We ran r2SCAN on Ba2O(SO4) (P21/c) and found that its bulk elastic modulus is 44 GPa.

When Nd5AsS4 (I4/mmm) is calculated with r2SCAN, the bulk elastic modulus is 88 GPa.

We ran r2SCAN on CoNb4Se8 (P6_3/mmc) and found that its bulk elastic modulus is 67 GPa.

When enargite Cu3AsS4 is calculated with r2SCAN+rVV10, the bulk elastic modulus is 86 GPa.

We ran r2SCAN on HfCuGe2 (P4/nmm) and found that its bulk elastic modulus is 131 GPa.

We ran r2SCAN on CaCdTi2O6 (R3) and found that its bulk elastic modulus is 160 GPa.

We ran r2SCAN on WCl2 (Cmce) and found that its bulk elastic modulus is 8 GPa.

When Sc2RhSn6 (Cmmm) is calculated with r2SCAN, the bulk elastic modulus is 74 GPa.